{"compound": "Zr3NbZn2", "space_group": "P4/mmm", "method": "r2SCAN", "formation energy from the elements [eV atom⁻¹]": -0.17}
{"compound": "LiTlZn2O4", "space_group": "I-42m, No. 121", "method": "r2SCAN", "formation energy from the elements [eV atom⁻¹]": -1.43}
{"compound": "Pd2AgAu3In3", "space_group": "P-62m, No. 189", "method": "r2SCAN", "formation energy from the elements [eV atom⁻¹]": -0.24}
{"compound": "C11H11BrO2", "space_group": "P-1, No. 2", "method": "r²SCAN+rVV10", "formation energy from the elements [eV atom⁻¹]": -0.18}
{"compound": "Ba5P", "space_group": "C2/m, No. 12", "method": "r2SCAN", "formation energy from the elements [eV atom⁻¹]": -0.45}
{"compound": "Hg3(PO4)Cl", "space_group": "P213", "method": "r2SCAN", "formation energy from the elements [eV atom⁻¹]": -1.27}
{"compound": "Ba2Ni2Au", "space_group": "Immm, No. 71", "method": "r2SCAN", "formation energy from the elements [eV atom⁻¹]": -0.16}
{"compound": "FrMgPO4·6H2O", "space_group": "F-43m", "method": "r2SCAN", "formation energy from the elements [eV atom⁻¹]": -1.53}
{"compound": "ThNiSi3", "space_group": "Cmmm", "method": "r2SCAN", "formation energy from the elements [eV atom⁻¹]": -0.65}
{"compound": "Zr5Ru4Au", "space_group": "P4/mmm, No. 123", "method": "r2SCAN", "formation energy from the elements [eV atom⁻¹]": -0.67}
{"compound": "Cu2Mo(NH3)4(CN)8", "space_group": "Fdd2", "method": "r²SCAN+rVV10", "formation energy from the elements [eV atom⁻¹]": 0.02}
{"compound": "WCrB2", "space_group": "Amm2, No. 38", "method": "r2SCAN", "formation energy from the elements [eV atom⁻¹]": -0.40}